{"formula": "AgCuAl2S4", "sg": "I-42m", "case": "(103) surface", "xc": "r2SCAN+rVV10", "surface energy [J/m2]": 0.70}
{"formula": "double perovskite CaO6Sr2W", "sg": "P21/c", "xc": "r2SCAN+rVV10", "shear modulus [GPa]": 66, "Young's modulus [GPa]": 170}
{"formula": "TiW7", "sg": "R-3m", "case": "(11-23)-oriented surface", "xc": "r2SCAN+rVV10", "surface energy [J/m2]": 4.16}
{"formula": "Rb2Cu9CdV6O26", "sg": "Pm", "case": "temperature: 300, mass of: Cd, mass: 63.5", "xc": "Boltzmann equation in r2SCAN+U, with Cd's mass set to 63.5", "remark": "without scattering by spins", "lattice thermal conductivity along b at 300 K by the Boltzmann equation in r2SCAN+U, with one element's mass changed [W/(m K)]": 1.09, "lattice thermal conductivity along c at 300 K by the Boltzmann equation in r2SCAN+U, with one element's mass changed [W/(m K)]": 0.64}